First-principles data

r²SCAN ΔSCF on r²SCAN+rVV10 geometries predicts that a surface Ni atom (bonded to 4 Si, and to 2 C of the adsorbate; 0.2 Å above the adsorbate-free surface's top heavy atom) beside reacted MgCp2 (split into C5H5Mg (on Ni) and C5H5 (on Ni and Si)) on pristine NiSi(010) in the Pnma setting with b as the smallest lattice parameter (surface coverage 0.89 nm⁻²) (remark: its lab check passed, but had no case like this; the thin slab distorts; the surface is metastable, as it has a lower form; other products may be lower) has an EB(Ni 2p3/2) − EB(substrate Ni 2p3/2) of -0.63 eV, an initial-state term of ΔEB(Ni 2p3/2) relative to the substrate line of -0.63 eV and a final-state (screening) contribution to the Ni 2p3/2 binding energy shift from the substrate line of 0.00 eV.